DFT results

1. AcGe2(1 0 3) slab (I4_1/amd, #141): DFT (r2SCAN) surface energy 0.67 J m-2
2. Nb3Sb2Te5 (I-43m), (211) surface: DFT (r2SCAN) (remark: may be polar) surface energy 0.87 J m-2
3. Ga3LiAs2Te2(0 0 1) slab (P-4m2, #115): DFT (r2SCAN) (remark: may be polar) surface energy 0.56 J m-2
4. Co3Fe2Ge(10-14) slab (P-3m1, #164): RPBE surface energy 1.66 J m-2
5. Cu4GeP8(2 1 1) slab (I4_1/a, #88): r²SCAN+rVV10 surface energy 1.09 J m-2
6. ordered W0.125Mo0.875(10-10) slab (R-3m, #166): DFT (r2SCAN) surface energy 3.21 J m-2
7. K2UOS3 (Pnma), (201) surface: DFT (r2SCAN) (remark: may be polar) surface energy 0.33 J m-2
8. TaBiBa2O6(11-20) slab (R-3, #148): r²SCAN+rVV10 (remark: may be polar) surface energy 1.38 J m-2
9. Ca5Al2Si3O14 (C2/c), (10-1) surface: DFT (r2SCAN) (remark: may be polar) surface energy 1.29 J m-2
10. orthorhombic W3Lu2O12(1 0 0) slab: DFT (r2SCAN) surface energy 0.43 J m-2
11. Ga2Ca3Ge3(0 0 1) slab (Pnma, #62): DFT (r2SCAN) surface energy 0.83 J m-2
12. orthorhombic perovskite SnSrO3(1 2 1) slab (Pnma, #62): DFT (r2SCAN) surface energy 1.40 J m-2
13. InCu4Mg(3 3 1) slab (F-43m, #216): DFT-PBEsol surface energy 1.50 J m-2
14. InPbO2(01-15) slab (R-3m, #166): DFT (LDA) (remark: perhaps lowered by a distortion) surface energy 0.71 J m-2
15. In2Pd2Y(1 0 -1) slab (P2_1/m, #11): DFT (r2SCAN) surface energy 1.12 J m-2
16. LuNdO3(1 2 1) slab (Pnma, #62): DFT (r2SCAN) surface energy 1.26 J m-2
17. Mo8Zr3SiO32(1 0 0) slab (C2, #5): DFT (r2SCAN) surface energy 0.46 J m-2
18. Zn7Ni5Ca(1 1 0) slab (Imm2, #44), no spin: DFT (r2SCAN) surface energy 1.47 J m-2
19. BiAs(01-12) slab (R3m, #160): r²SCAN+D4 surface energy 0.46 J m-2
20. Ti2Ta3Mo4 (I4/mmm), (114) surface: DFT (LDA) surface energy 2.95 J m-2
21. Co2Fe(1 1 0) slab (P4/mmm, #123): RPBE surface energy 2.04 J m-2
22. SnS2(1 0 0) slab (P2_1/c, #14): r²SCAN+rVV10 surface energy 0.13 J m-2
23. YMoO3 (Pnma), (001) surface: r²SCAN+U+rVV10 surface energy 1.93 J m-2
24. GaK3Te3(0 1 1) slab (P2_1/c, #14): r²SCAN+rVV10 (remark: perhaps lowered by a distortion) surface energy 0.30 J m-2
25. ZnAgLi3(1 1 2) slab (P2_1/m, #11): DFT (r2SCAN) surface energy 0.75 J m-2
26. TeS4O14(0 0 1) slab (P2_1/c, #14): r²SCAN+rVV10 surface energy 0.25 J m-2
27. La6As5Te(1 0 -1) slab (C2/m, #12): r²SCAN+rVV10 surface energy 0.75 J m-2
28. CoY6Te2(0 1 0) slab (Amm2, #38): DFT (r2SCAN) surface energy 0.65 J m-2
29. δ-Al3Pd2(0001) slab: DFT (r2SCAN) surface energy 1.60 J m-2
30. NbCaO4(0 0 1) slab (P-1, #2): DFT (r2SCAN) surface energy 0.95 J m-2
31. Au4Sc(2 3 1) slab (I4/m, #87): DFT (r2SCAN) surface energy 1.25 J m-2
32. Y4InTe3 (Cmmm), (010) surface: r²SCAN+rVV10 surface energy 0.72 J m-2